one-shot HSE06 on r2SCAN+rVV10 orbitals and geometries run on antipolar Pbca HfO2 (001) slab in vacuum (6 cation layers), indexed with a = 10.0 Å, b = 5.2 Å, c = 5.0 Å, clean slab biaxially strained by +1.5% (remark: not checked against measurements; the k-mesh can miss a band edge) finished: electron affinity from the bulk CBM, averaged over both surfaces = 2.13 eV
r2SCAN+rVV10 run on unsupported 8-cation-layer ZrO2 (100) slab cleaved from the tetragonal P42/nmc phase, Miller indices referred to a 3.6 × 3.6 × 5.2 Å cell, 1 NH3 adsorbed per 37 Å² surface cell on each side (remark: not checked against measurements; it may have no barrier to the lower form; sensitive to the arrangement of H; only metastable; the k-mesh can miss a band edge) finished: electron affinity (EA) from the bulk conduction band minimum, higher-vacuum-level face = 2.75 eV, χ (bulk CBM, lower-E_vac side) = 1.81 eV
HSE06 on r2SCAN+rVV10 geometries run on substrate-free Hf0.5Zr0.5O2 film with a thickness of 6 cation layers, cut parallel to the (010) plane of the polar Pca21 crystal, c-axis polarization, alternating hafnium and zirconium planes, H2O uptake of 1 per 27 Å² per side (remark: not checked against measurements; sensitive to the arrangement of H; the k-mesh can miss a band edge) finished: electron affinity from the bulk CBM, averaged over both surfaces = 1.94 eV